Calculated properties

When the point defect C_O in beta-gallium(III) oxide (No. 12) (threefold (two tetrahedral Ga neighbors) O site, charge -1, 1 unpaired electron, no free-carrier scattering, 1e20 defects/cm³, averaged over directions) is calculated with HSE06 (partly with r2SCAN force constants) + T-matrix and Boltzmann transport (remark: the same calculation in r2SCAN missed its lab check on dopants that give free carriers; the defect's scattering is probably a little low; leaves out scattering by the defect's spin or reorientation), the κ_lat(200 K) is 25.0 W m⁻¹ K⁻¹, the κ_lat(400 K) is 11.2 W m⁻¹ K⁻¹ and the κ_lat(600 K) is 7.34 W m⁻¹ K⁻¹. We ran HSE06 on the point defect K_i in ordered In0.75Al0.25As (No. 215) (an ordered alloy, with the pure elements as reservoirs) (remark: a lower state may be missing; not checked against measurements) and found that its energy of defect formation with the Fermi level at the gap centre is 1.29 eV, its preferred defect charge q with the electron chemical potential at mid-gap is 1 e and its formation energy E_f of the defect with charge +1 for a Fermi level at the top of the valence band is 0.77 eV. We ran HSE06 on the point defect Cu_Zr in ordered Hf0.5Zr0.5O2 (No. 2) (an ordered alloy) (remark: this charge state isn't settled) and found that its Cu–O nearest-neighbour bond length for charge +3 is 1.77 Å and its Cu dopant offset from the lattice site at q = +3 is 0.92 Å. When Mg on Si's site next to interstitial H in β-Si3N4 (P63/m) (net spin 1 μB at charge 0 and 0 μB at charge -1, in a metastable form at charge 0) is calculated with DD-r2SCAN, the total mass-weighted distortion ΔQ (0/-1) is 1.11 amu^½ Å and the peak atomic displacement for the 0/-1 charge-state pair is 0.10 Å. We ran HSE06 ΔSCF on r2SCAN geometries on an In atom (with a share of the trapped electrons; neighbours O at 2.12, 2.20, 2.34 and 2.50 Å; nearest metal Ga at 2.67 Å; 1.83 Å from the defect) at an O vacancy holding one H (charge -1; as H on metal; the missing O was bonded to 1 In, 1 Ga and 1 Zn; nearest metals Ga at 1.5 Å, In at 1.8 Å, Zn at 2.3 Å, In at 3.4 Å and Ga at 3.6 Å) in amorphous multicomponent oxide with In, Ga and Zn cations in a mole ratio of 1:4:1 (remark: not checked against measurements; a learned potential made the glass; metals trap two of the electrons, and in HSE06 such forms are almost never as stable as charge +1; without the cell's charged background, about 0.2 eV higher per unit of positive charge) and found that its In 3d XPS binding energy shift vs. the mean over In atoms in the defect-free film is -0.48 eV. When an O vacancy near the interface of Al2SiO5 on GaN(0001) (2.5 Å into the amorphous Al2SiO5 from interface 2, the N face, (000-1), of GaN against Al2SiO5, at a site bonded to 1 Al + 1 Si) is calculated with HSE06 (remark: one site in one model), the spin-only total magnetic moment of the supercell, charge state +2 is 0.00 μB and the closest Si···Al approach across the vacancy at charge state +2 is 3.37 Å. We ran optB88-vdW//rev-vdW-DF2 on MoH2(NH3)Cp2 adsorbed on Mo/N-terminated β-Mo2N(001) (remark: the same calculation in rev-vdW-DF2 missed its lab check; an adsorbate's ring lies on the surface, and has nearly left its metal) and found that its formation energy taking Mo(s), CH4(g), NH3(g) and H2(g) as the reference states is 7.46 eV. When the point defect Au_Mo in 2H-molybdenum diselenide is calculated with r2SCAN+rVV10, the Au–Se nearest-neighbour bond length for charge +1 is 2.47 Å and the Au dopant offset from the lattice site at q = +1 is 0.55 Å. When gaseous Zr(NEtMe) (name: (ethylmethylamido)zirconium) is calculated with binary-encounter-Bethe (BEB) theory on G0W0 levels//ωB97X-D3(BJ) (remark: not checked against measurements; a ground state's spin is unsure), the rate coefficient for ionization by electron impact (Maxwell–Boltzmann distribution, k_BT_e = 2 eV) is 4.4e-15 m³/s, the rate coefficient for ionization by electron impact (Maxwell–Boltzmann distribution, k_BT_e = 3 eV) is 1.7e-14 m³/s, the rate coefficient for ionization by electron impact (Maxwell–Boltzmann distribution, k_BT_e = 5 eV) is 5.8e-14 m³/s and the rate coefficient for ionization by electron impact (Maxwell–Boltzmann distribution, k_BT_e = 10 eV) is 1.9e-13 m³/s. When the point defect Fe_Ge in rutile germania (No. 136) (charge +1, spin 3/2, about D2h symmetry, nucleus: O with 1 Fe at 1.88 Å and 2 Ge at 1.91 Å, 1.88 Å from the atom with the most spin, mean of 2 alike) is calculated with HSE06, the principal component of A(¹⁷O) with the smallest absolute value is -4.90 MHz, the intermediate-magnitude principal value of the ¹⁷O hyperfine tensor is 5.15 MHz, the ¹⁷O principal hyperfine coupling constant (largest in magnitude) is -11.8 MHz and the core correction A1c to the ¹⁷O Fermi-contact hyperfine coupling is -0.97 MHz. When ZnEt2 adsorbed on bare amorphous Al2O3 (coverage 0.90 per nm², reacted: split into ZnC2H5 (on O) and C2H5 (on Al), 1 Zn-C bond opened) is calculated with rev-vdW-DF2//r2SCAN+rVV10 (remark: not checked against measurements; one small patch, and a learned potential made the glass; other products may be lower), the E_ads for reactive adsorption from the gas phase (negative if exothermic) is -1.68 eV. When an O atom (bonded to 4 In; 3.27 Å from the defect) at an O vacancy (charge +2; the missing O was bonded to 1 In, 1 Ga and 1 Zn; nearest metals In at 2.2 Å, Ga at 2.5 Å, Zn at 2.7 Å, Zn at 2.7 Å and In at 3.5 Å) in amorphous multicomponent oxide with In, Ga and Zn cations in a mole ratio of 3:2:1 is calculated with r²SCAN (remark: such values missed their lab check; a learned potential made the glass), the ¹⁷O quadrupole coupling constant (C_Q) is 1.71 MHz and the quadrupolar asymmetry parameter ηQ is 0.72. We ran optB86b-vdW on r2SCAN geometries on dissolved Ge in V2N (P-31m) (rich limits set by the pure elements or spontaneous vacancies, ignoring other compounds) (remark: the same calculation in r2SCAN missed its lab check; this route is in doubt) and found that its activation energy for V-vacancy-mediated diffusion at equilibrium under V-rich conditions, referenced to the most stable site is 5.34 eV and its activation energy for V-vacancy-mediated diffusion at equilibrium under N-rich conditions, referenced to the most stable site is 3.43 eV. When Al,H-codoped polar orthorhombic Hf0.5Zr0.5O2 (Pca2₁) with Al on 6.25% of cation sites and H on 3.12% of anion sites (stress-free, one quasi-random Hf15Zr15Al2O62H2 cell, uniform polarization reversal with the polar and spacer layers swapping roles) is calculated with r²SCAN (remark: not checked against measurements), the ΔE(reversed − initial), same dopant site occupancy is 32.7 meV per formula unit and the half the switched polarization along c is 43.0 μC/cm2. We ran RPBE + defect scattering theory on the point defect F_i in CuAl (No. 12) (having pushed one Cu off its site, cell with β = 125°) (remark: not checked against measurements; less reliable, as a host atom has left its site) and found that its average residual resistivity per at.% over crystal directions, dilute limit is 13.1 μΩ cm per at.%. We ran RPBE//rev-vdW-DF2 on the reaction SiH3Cl* → SiH3* + Cl* on Si-terminated Mo3Si(110) precovered with 3.7 PF3 per nm² (1.35 nm² cell) (remark: the layer rearranges into a higher form than its reference, and a lower one may exist) and found that its transition-state energy relative to the separately adsorbed products is 0.50 eV, its transition-state energy relative to the gas-phase reactant is 0.74 eV and its transition-state energy relative to that on the clean surface, both referenced to the gas phase is 1.35 eV. When an O atom (bonded to H and S) of intact adsorbed MeSO3H on bare W(110) (coverage 0.88 per nm²) is calculated with r2SCAN ΔSCF on r2SCAN+rVV10 geometries (remark: not checked against measurements; at best metastable, as a reacted form is lower), the core-level O 1s binding-energy shift (relative to O bonded to H and S in gaseous MeSO3H, after adding the adsorbate-free surface's work function) is -2.17 eV, the initial-state part of the O 1s shift (relative to O bonded to H and S in gaseous MeSO3H, after adding the adsorbate-free surface's work function) is 0.77 eV and the final-state (screening) part of the O 1s shift (relative to O bonded to H and S in gaseous MeSO3H, after adding the adsorbate-free surface's work function) is -2.94 eV. We ran r2SCAN on HSE06 geometries on Mn_Ga–F_i in wurtzite gallium(III) nitride (charge -1, spin 2, about Cs symmetry) and found that its sum of F atomic spin populations is 0.01 electrons, its sum of Ga atomic spin populations is 0.09 electrons, its sum of Mn atomic spin populations is 3.69 electrons and its sum of N atomic spin populations is 0.21 electrons. When interstitial helium diffusion in rhodium silicide (No. 62) (on the way He takes a site of Si and pushes that atom out, in the slowest direction, along [100]) is calculated with r2SCAN + harmonic transition-state theory (remark: not checked against measurements), the log₁₀[D(100 °C)/(m² s⁻¹)] is -21.6, the log₁₀[D(400 °C)/(m² s⁻¹)] is -14.4, the log₁₀[D(800 °C)/(m² s⁻¹)] is -11.2, the effective activation energy of diffusivity, −kB d(ln D)/d(1/T), at 400 °C is 1.18 eV and the log₁₀ of the diffusivity prefactor in m²/s at 400 °C is -5.6. When the aqueous cleavage of the Si-O bond of SiH(SiH3)2-OH (a cluster model of silicon) by F⁻ (3 further explicit waters, etchant at 1 mol/L, associative path) is calculated with ωB97M-V/C-PCM//B3LYP-D4 (remark: this method missed its lab check), the Gibbs energy ΔG of the post-reactive complex relative to the reactants at infinite separation (25 °C) is 87.5 kJ/mol. We ran r²SCAN on an O atom (bonded to 2 Ga and 1 Zn; 2.34 Å from the defect) at interstitial H (charge +1; as a hydroxyl; nearest metals Zn at 2.4 Å, Ga at 2.4 Å, Ga at 2.6 Å, Zn at 2.6 Å and Ga at 2.8 Å) in amorphous Ga-Zn-O with Ga:Zn = 2:1 (remark: not checked against measurements; a learned potential made the glass; includes a lasting rearrangement of the glass; without the cell's charged background, about 0.2 eV higher per unit of positive charge; with the core hole its sign may differ) and found that its initial-state ΔBE(O 1s) vs. the O mean in the defect-free film is 0.42 eV and its O 1s binding energy shift without final-state effects, relative to the same atom in the absence of the defect is 0.01 eV. We ran PBEsol on rescaled r2SCAN geometries on a free-standing (11-20) nanofilm (thickness 0.2 nm) of Cu2Al3 (No. 164) (1 atomic layer) and found that its Fermi-level DOS per atom is 0.576 states/(eV atom). We ran HSE06 on r2SCAN geometries on an O atom (neighbours Ga at 1.83 Å (which has 4 O), In at 2.06 Å (6 O), In at 2.13 Å (4 O); 3.26 Å from the defect) at an O vacancy with one H 2.7 Å away (charge 0; as H on metal; the missing O was bonded to 1 In, 1 Ga and 2 Zn; the metals nearest to the vacant site are Ga at 1.7 Å, In at 2.0 Å, Zn at 2.8 Å, Zn at 3.0 Å and Zn at 3.0 Å) in amorphous In-Ga-Zn oxide (In:Ga:Zn = 3:1:2) (remark: a learned potential made the glass; it may ionize in a larger cell; this form is never the stable one in HSE06) and found that its spin-up minus spin-down s-electron count in the atomic PAW sphere is 0.005 electrons and its atomic p spin population (PAW sphere) is 0.040 electrons. When Nb on Mo's site beside P on S's site in free-standing monolayer 2H-MoS2 is calculated with dielectric-dependent range-separated hybrid r2SCAN (remark: such values missed their lab check), the (-1/0) charge transition level above the VBM is 1.01 eV, the (-1/0) charge transition level below the CBM is 1.74 eV, the (0/-1) charge transition level relative to the vacuum level is -5.65 eV, the (-2/-1) charge transition level above the VBM is 2.17 eV, the (-2/-1) charge transition level below the CBM is 0.59 eV and the (-1/-2) charge transition level relative to the vacuum level is -4.49 eV.